crystal, case, theory, remark, result
bare Cu(111), "reaction [C2H5S]* + HfCl4 → Cl* + [C2H5S]HfCl3 at a full inhibitor layer of ethanethiol (bound by EtSH → C2H5S* + ½ H2; 6.1 per nm²), 1.48 nm² cell", optB88-vdW//r2SCAN+rVV10, not checked against measurements; a lower path may exist; the top may be a constrained point on the way into the layer, TS energy relative to separated reactants 0.83 eV
amorphous SiO2 surface with an OH density of 4.1 nm⁻², "reaction O-[C4H12NSi]* + Zr(NMe2)4 → O-Zr(NMe2)3* + [C4H12NSi]NMe2 (Zr(NMe2)4 = tetrakis(dimethylamido)zirconium) at a full inhibitor layer of bis(dimethylamino)dimethylsilane (bound by SiMe2(NMe2)2 + H* → SiC4H12N* + C2H7N; 2.1 per nm²), slab cell with a surface area of 1.45 nm²", rev-vdW-DF2//r2SCAN+rVV10, not checked against measurements; an unconfirmed saddle; one patch of a glass that a learned potential made; the slab has a lower form, TS energy relative to separated reactants 1.45 eV; activation energy from the adsorbed state 2.09 eV